DFT results

Compound	Space group	System	Functional	Result
layered perovskite strontium pyroniobate	Cmc2₁, No. 36	-2.4% strain along [001], no Poisson relaxation	GGA-PBEsol	energy relative to the unstrained structure 5.792 meV/atom; σ_uniaxial (tensile > 0) -5.397 GPa
L12 Fe3Pt	Pm-3m	+0.5% biaxial strain in the (111) plane	EAM (force field)	energy relative to the unstrained structure 0.538 meV/atom; average in-plane stress (σxx + σyy)/2 (tensile > 0) 1.429 GPa
CdSnO₂	Pmn2₁, No. 31	+1.5% strain along [010], no Poisson relaxation	rev-vdW-DF2	energy relative to the unstrained structure 0.230 meV/atom; σ_uniaxial (tensile > 0) 0.569 GPa
In5Ga3As5Sb3	R3m	+1.2% biaxial strain in the (0001) plane	GGA-PBEsol	energy relative to the unstrained structure 2.505 meV/atom; average in-plane stress (σxx + σyy)/2 (tensile > 0) 1.210 GPa